First-principles data

With r²SCAN+rVV10, we obtain for rhombohedral LuNaPo2 (space group R-3m, rhombohedral) a mean atoms-in-molecules (AIM) charge on Na of 0.85 e, a mean atoms-in-molecules (AIM) charge on Lu of 1.76 e and a mean atoms-in-molecules (AIM) charge on Po of -1.30 e.
With r²SCAN, we obtain for orthorhombic Mo3Ta (space group Immm, orthorhombic) a N(EF) of 0.43 per eV per atom.